Calculated properties

We ran optB86b-vdW on r2SCAN geometries on a Mo-on-Nb substitution (Mo_Nb) in NbSi2 (P6_222) (chemical potentials bounded by the elemental phases or spontaneous vacancy formation, competing compounds not considered) (remark: not checked against measurements) and found that its solution energy of Mo under Nb-rich conditions, relative to bulk Mo is 0.40 eV and its solution energy of Mo under Si-rich conditions, relative to bulk Mo is -1.20 eV.
When a C-on-O substitution complexed with a Si-on-Hf substitution (C_O–Si_Hf) in HfO4Zr (Pc) (polar orthorhombic phase, Hf and Zr in alternate (001) planes, charge -1, spin 1/2, on the O site with 2 Hf and 2 Zr at a mean 2.19 Å, about C1 symmetry, nucleus: O with 2 Zr at 2.03 to 2.12 Å and 1 Hf at 2.04 Å, 2.48 Å from the atom with the most spin) is calculated with HSE06 (remark: this charge is never the stable one), the p contribution to the site's PAW-sphere spin magnetisation is 0.047 electrons.
When a C atom (bonded to H, O and 2 C) of intact adsorbed AlMe2(OiPr) on α-cristobalite SiO2(101) with 4.9 F per nm² (coverage 0.61 per nm²) is calculated with PBEsol ΔSCF on r2SCAN+rVV10 geometries (remark: not checked against measurements), the EB(C 1s) − EB(C 1s of C bonded to H, O and 2 C in gaseous AlMe2(OiPr)) is 1.28 eV.
We ran r2SCAN on HSE06 geometries on an As-on-N substitution complexed with a Fe-on-Ga substitution (As_N–Fe_Ga) in hexagonal GaN (charge -1, spin 2, about C1 symmetry, nucleus: Ga with 4 N at 1.94 to 1.95 Å, 4.64 Å from the atom with the most spin) (remark: the isotropic part lacks core polarization; in a test radical the isotropic part was over 25% off the all-electron value) and found that its gallium-69 contact hyperfine constant is 21.6 MHz and its ⁶⁹Ga anisotropic hyperfine parameter b (A∥ = a + 2b) is 1.09 MHz.
When randomly distributed Pt_Ti substitutional defects in Si2Ti (Fddd) (c = 2.9/100 per lattice site, or 9% relative to Ti sites only) is calculated with PBEsol, the root-mean-square displacement of atoms from their ideal lattice positions is 0.06 Å and the largest principal lattice strain in any cell vs. the perfect crystal at the same volume (±2 points) is 0.6 %.
We ran DD-r2SCAN on an Au-on-Al substitution (Au_Al) in 2H-AlN (total magnetic moment 1 μB for q = -1 and 0 μB for q = -2) (remark: such values missed their lab check) and found that its ΔE_rel at q = -1, initial geometry q = -2 is 0.69 eV, its Huang-Rhys parameter for charge state -1, from the relaxed geometry of charge state -2 is 23, its effective phonon energy at charge -1, -1/-2 configuration coordinate is 23 meV, its ΔE_rel at q = -2, initial geometry q = -1 is 0.75 eV, its Huang-Rhys parameter for charge state -2, from the relaxed geometry of charge state -1 is 27 and its effective phonon energy at charge -2, -1/-2 configuration coordinate is 22 meV.
When the band of the Si-N stretch of NH2 bonded to Si (mixed with the motion of the slab's own bonds; rock of NH2 bonded to Si; 5 modes per cell) at the reacting site after the step N-H* + HfI4 → N-HfI3* + HI on β-Si3N4(0001) with NH2 and NH coverages of 6.0 and 6.0 nm⁻² (cell covering 1.5 square nanometres) is calculated with r2SCAN+rVV10 (remark: such values missed their lab check in r2SCAN+rVV10; the product may have lower forms), the lower end of the band's harmonic frequency range is 840 cm^-1, the harmonic wavenumber of the highest mode in the band is 873 cm^-1, the harmonic frequency (E ⊥ surface) is 868 cm^-1 and the harmonic IR band position for light polarized parallel to the surface is 853 cm^-1.
We ran HSE06 ΔSCF on r2SCAN+rVV10 geometries on an O atom (in Br2HHfO; bonded to H and Hf, and to Hf of the surface) of the adsorbed product of the step O-HfBr3* + H2O → O-HfBr2(OH)* + HBr (earlier: HfBr4 binds at O-H and loses Br as HBr) on hydroxylated monoclinic HfO2(-111), with 2.3 terminal OH and 2.3 bridging OH per nm² (coverage 0.76 per nm²) (remark: not checked against measurements; the product may have lower forms) and found that its XPS chemical shift of O 1s vs. O bonded to 2 H in H2O(g) is -3.14 eV.
When the reaction Si-O + NH3 → Si-NH2 + H-O of one molecule with one Si-O bond in vitreous Hf2Si2O5N2 (mean from a sample of 3 typical bonds) is calculated with rev-vdW-DF2 on r2SCAN+rVV10 geometries (remark: the same calculation in r2SCAN+rVV10 missed its lab check on reaction energies; a learned potential made the glass; the search is unsure in glasses with a metal; at some sites it includes a lasting rearrangement of the glass), the overall reaction energy from the free gas molecule and guest-free glass to the product (negative if downhill) is 1.23 eV.
When the reactant complex of the gas-phase ligand exchange Sc(MeCp)3 + Al(CH3)3 → Sc(MeCp)2(CH3) + Al(MeCp)(CH3)2 (2S+1 = 1) is calculated with PBE0-D3(BJ)//ωB97X-D3(BJ) (remark: not checked against measurements), the enthalpy relative to the separated reactants at 298 K is -61.5 kJ/mol.
When an O atom (in OH; bonded to H, and to 3 Cu of the surface) of reacted HNO3 (split into NO2 (on Cu) and OH (on Cu)) on pristine copper (111) substrate (coverage 1.14 × 10¹⁴ cm⁻²) is calculated with PBEsol ΔSCF on r2SCAN+rVV10 geometries (remark: not checked against measurements; other products may be lower), the O 1s CLS with the bare substrate's work function added, vs. gaseous HNO3 (O site bonded to H and N) is -5.03 eV.
We ran HSE06 on r2SCAN geometries on a Zn atom (with a share of the trapped electrons; neighbours O at 2.00, 2.05 and 2.08 Å; nearest metal Ga at 2.42 Å; 2.46 Å from the defect) at interstitial H (charge -1; as a hydroxyl; nearest metals Zn at 2.5 Å, In at 2.6 Å, In at 2.7 Å, In at 2.7 Å and In at 2.7 Å) in non-crystalline InGaZnO4 formed by cooling at 3 kelvin per picosecond (remark: such values missed their lab check; a learned potential made the glass; metals trap two of the electrons, and in HSE06 such forms are almost never as stable as charge +1; includes a lasting rearrangement of the glass) and found that its ⁶⁷Zn quadrupole coupling constant (C_Q) is 20.7 MHz and its ηQ is 0.60.